r2SCAN predicts that an O atom (bonded to 1 In, 1 Ga and 1 Zn; 2.94 Å from the defect) at an O vacancy holding one H (charge +1; as H on metal; the missing O was bonded to 2 In, 1 Ga and 1 Zn; nearest metals Ga at 1.7 Å, In at 2.4 Å, Zn at 2.6 Å, In at 2.8 Å and Zn at 3.2 Å) in a-InGaZnO₄ (remark: such values missed their lab check; a learned potential made the glass) has a C_Q (e²qQ/h) of ¹⁷O of 5.77 MHz and a quadrupole asymmetry parameter η of 0.40.
r²SCAN+rVV10 gives a surface O atom (bonded to 2 Si; 1.7 Å below the surface's top heavy atom; one of 4 alike) of α-cristobalite-type SiO₂(101) with 4.9 CH₃/nm² attached to surface silicon atoms a d_min(O–Si) of 1.61 angstrom and a d_max(O–Si) of 1.62 angstrom.
r²SCAN+rVV10 predicts that a vacuum-separated HfO₂ (1̄11) slab containing 5 cation layers and constructed from the monoclinic structure (space group P21/c) (HF coverage of 1 per 44 Å² on each side) (remark: not checked against measurements; sensitive to the arrangement of H; the k-mesh can miss a band edge) has an ionization energy of the surface with the higher vacuum level of 7.56 eV, an IP (surface with the lower vacuum level) of 6.84 eV, a depth of the conduction band minimum below the higher of the two surface vacuum levels of 2.94 eV, an E_EA on the low-vacuum-level side of the slab of 2.21 eV and a calculated bandgap (counting any surface states) of 4.63 eV.